DFT results

CdGa2PbAs4 [I-42m] was studied in GGA-PBEsol, where its G_VRH equals 27.75 GPa, its isotropic Young's modulus in the Voigt–Reuss–Hill (VRH) scheme equals 71.73 GPa, its elastic stiffness constant C11 equals 81.29 GPa, its elastic stiffness constant C12 equals 45.83 GPa, its elastic stiffness constant C13 equals 44.90 GPa and its elastic stiffness constant C33 equals 84.01 GPa.

Within GGA-PBEsol, In3GaAlSb5 [R3m] is found to have a G_VRH of 23.00 GPa, an isotropic Young's modulus in the Voigt–Reuss–Hill (VRH) scheme of 59.12 GPa, an elastic stiffness constant C11 of 79.71 GPa, an elastic stiffness constant C12 of 31.19 GPa, an elastic stiffness constant C13 of 25.94 GPa and an elastic stiffness constant C33 of 87.50 GPa.